With HISS, we obtain for a regular Si-Si bond near the interface of SiO2 on Si(001) (model 3) (1.6 Å into the Si from interface 1, total charge 0, reaction: Si-Si + H2O → Si-OH + H-Si) (remark: one path at one site in one model; may include a change elsewhere in the stack; not checked against measurements) a forward barrier of 3.12 eV, a reverse barrier of 3.49 eV and a reaction energy (final less initial state) of -0.37 eV.

Calculations on a Si dangling bond (Si₂Ge back-bonds) near the interface of SiO2 with Si0.5Ge0.5(001) strained to the Si lattice (0.8 Å into the Si0.5Ge0.5 from interface 2, total charge 0, reaction: Si• + H2 → Si-H + H) with r²SCAN+rVV10 (remark: one path at one site in one model; the released atom ends up bonded, not free; the same calculation in HSE06 missed its lab check) yield a forward barrier of 1.03 eV.